First-principles data

| Formula | Symmetry | System | Method | Remark | Result |
|---|---|---|---|---|---|
| pseudomorphic W film on Rh(100) | - | - | RPBE | the same calculation in r2SCAN+rVV10 missed its lab check on wetting | energy per atom to add monolayer 1 from the unstrained bulk metal (negative if it wets) 0.60 eV; energy per atom to add monolayer 2 from the unstrained bulk metal 0.05 eV; energy per atom to add monolayer 3 from the unstrained bulk metal 0.47 eV; change in surface energy from the first monolayer, against the bulk metal 1.30 J/m²; binding energy per atom of the first monolayer against free atoms (positive if bound) 7.05 eV; energy per atom to bury the first monolayer under the substrate's top layer -1.27 eV |
| wurtzite AlN with 4.17% B on the cation sublattice | - | stress-free, one quasi-random Al46B2N48 cell | r²SCAN+rVV10 | the same calculation in HSE06 missed its lab check | computed band gap (counting any defect levels) 4.92 eV |
| dissociation of Ti(CH3CH(CH2)CH3)Cl3* into Ti(CH3C(CH2)CH3)Cl3* and H* on Al-terminated Al3Ti(110) | - | - | rev-vdW-DF2 | this method puts whole depositions too far uphill | reaction energy (each species adsorbed separately) 0.44 eV |
| SiMe3(NHSiMe3) adsorbed on amorphous Si2N2O with 1.7 NH2, 3.4 OH and 3.4 NH per nm² | - | coverage 0.85 per nm², intact | r²SCAN+rVV10 | one small patch, and a learned potential made the glass; the surface is metastable, as it has a lower form | shortest hydrogen bond (N-H···N, from the surface's H to the acceptor) 2.09 Å; largest change in Si-N bond length on adsorption 0.012 Å |
| PdPb2 | I4/mcm, no. 140 | r2SCAN structure | PBEsol + Boltzmann transport with a constant mean free path | not checked against measurements | transverse orbital magnetoresistance Δρ/ρ (averaged over three axes, with field times mean free path at 100 T nm) 2.8 %; transverse orbital magnetoresistance Δρ/ρ (averaged over three axes, with field times mean free path at 1000 T nm) 64 %; longitudinal orbital magnetoresistance Δρ/ρ (averaged over three axes, with field times mean free path at 100 T nm) 1.8 %; longitudinal orbital magnetoresistance Δρ/ρ (averaged over three axes, with field times mean free path at 1000 T nm) 27 % |
| diamond cubic Si | Fd-3m | C on Si's site next to interstitial N, charge +1, Cs symmetry, local vibrational mode: the highest of 5, mainly a stretch of Si-N | r²SCAN | - | share of the mode's kinetic energy (on the defect's N) 0.68; share of the mode's kinetic energy (on a Si 1.69 Å from the defect's N) 0.30; angle of the motion from a ⟨100⟩ direction (for the defect's N) 5 degrees |
| hydroxylated m-ZrO2(-111), OH_br density = 4.5 nm⁻² (br = bridging) | - | reaction O-H* + Hf(NEtMe)4 → O-Hf(NEtMe)3* + HNEtMe (first ligand exchange), 1.33 nm² cell | r²SCAN+rVV10 | not checked against measurements | adsorption energy before reaction (negative if bound) -2.21 eV; reaction energy (from the separated reactants to the separated products) -2.40 eV; reaction energy (from the separated reactants to the separated products, at the best site found) -3.13 eV; reaction energy (from the separated reactants to the adsorbed products, before desorption) -2.92 eV; desorption energy of the gaseous product 0.52 eV |
| TlCu4S3 | P4/mmm, no. 123 | r2SCAN structure | r²SCAN with spin–orbit coupling | - | product ρλ of resistivity and mean free path (constant mean free path, along a) 21.4 ×10⁻¹⁶ Ω m²; product ρλ of resistivity and mean free path (constant mean free path, along c) 83.2 ×10⁻¹⁶ Ω m²; product ρλ of resistivity and mean free path (constant mean free path, from the conductivity's mean over directions) 28.5 ×10⁻¹⁶ Ω m² |
| reaction [In(H2O)6]³⁺ + C4H5NO4²⁻ ⇌ [In(C4H5NO4)(H2O)4]⁺ + 2 H2O in aqueous solution | - | ligand, in any protonation state: iminodiacetate | PBE0-D3(BJ)/SMD//B3LYP-D4 with 12 explicit outer waters | the same calculation in ωB97M-V/SMD missed its lab check; the method's mean absolute error on like measurements is 2.2 log units; a structure keeps a stray imaginary mode | log10 of the binding constant at 25 °C 17.1 |
| the aqueous cleavage of the Ti-N bond of Ti(OH)3-NHTi(OH)3 (a cluster model of the oxidised surface of a nitride of Ti) by HF2⁻ | - | 3 further explicit waters, etchant at 1 mol/L, a path on which the metal first binds the new group | r²SCAN-D4/SMD//B3LYP-D4 | this method missed its lab check; the change with temperature is unreliable; the metal has fewer neighbors than in many solids, so may react far more easily than its film; the metal may hold too few waters; ωB97M-V's barriers on metals are below measured ones; forms with a further bridge, which can be much lower, were left out | log10 of the Eyring rate per bond in s⁻¹ (80 °C, 1 mol/L of etchant) 8.5 |
| a-HfO2 (6.7 OH/nm²) | - | reaction SiMe2(NMe2)2 → SiMe2(NMe2)* + NMe2* (SiMe2(NMe2)2 = bis(dimethylamino)dimethylsilane), 1.19 nm² cell | HSE06-D3(BJ)//r²SCAN+rVV10 | r2SCAN+rVV10 missed its lab check on barriers; one patch of a glass that a learned potential made | activation barrier (from the adsorbed state) 1.44 eV; transition-state energy (relative to the separated reactants) 0.08 eV |
| Zn_Ge in a puckered GeSe single layer without substrate | - | - | rev-vdW-DF2 | - | most stable charge with Fermi level in mid gap 0.00 e |